Computed values

crystal; space group; system; theory; remark; result
Mg3HfTi2N6; C2/m, monoclinic; -; LAK; -; volume per atom 10.4 Å³/atom
Ir2Si; Fm-3m, cubic; (111) slab, 12.9 Å thin film; r2SCAN meta-GGA; -; near-Fermi-level density of states (DOS, window half-width ≈ 0.2 eV) 0.786 states/eV per atom
Hf3Zr6N; Cmc2_1, orthorhombic; -; r2SCAN-L; -; near-Fermi-level density of states (DOS, window half-width ≈ 0.4 eV) 0.806 states/eV per atom
TiFe2Ga; Fm-3m; neutral Ga vacancy, 32-atom cell; PBEsol+DMFT; -; "largest screened d-shell local moment in the paramagnetic phase 1.195 μB; largest equal-time local magnetic moment of any d shell 2.066 μB"
Sn5SSe4; C2/m, monoclinic; (100) slab, 12.1 Å thin film; r2SCAN meta-GGA; doubtful: the cell, or its vacuum, may be too small for this result; γ_surf 0.11 J m-2
AgGaP2Se5S; P1; -; MACE-MPA-0+D3(BJ) (machine-learned potential); -; "GH 16.30 GPa; Hill Young's modulus EH 42.29 GPa; highest Γ-point phonon frequency of the simulation cell 503.3 1/cm; mixing enthalpy with respect to C2 AgGaP2S6 and C2 AgGaP2Se6 1.986 meV atom⁻¹; Poisson's ratio (Hill) 0.298"
RhPt3Sb8; R-3, rhombohedral; (0001) slab, 3.7 Å thin film; SOGGA; -; vacuum work function 4.48 eV
SrZrPI; R3m, rhombohedral; -; BLYP; -; "near-Fermi-level density of states (DOS, window half-width ≈ 0.2 eV) 0.409 states/eV per atom; average Fermi velocity 1.572 10⁵ m/s"
Nb8Ni; I4/mmm; (100) surface, 14.3 Å film; HSE06 hybrid DFT; -; calculated electronic band gap 0.00 eV
SrZnGa; Imm2, orthorhombic; neutral gallium vacancy (V_Ga), 24-site supercell; HSE06 hybrid DFT; -; near-Fermi-level density of states (DOS, window half-width ≈ 0.4 eV) 0.398 states/eV per atom
CuNb2Se6; C2/m; sheet, 1 layer; r2SCAN+D3(BJ)-ATM; -; near-Fermi-level density of states (DOS, window half-width ≈ 0.2 eV) 0.387 states/eV per atom
Hf3Si; Pm-3m, cubic; (111) slab, 12.2 Å thin film; GAM; doubtful: it includes the strain energy of another functional's geometry; γ_surf 2.04 J m-2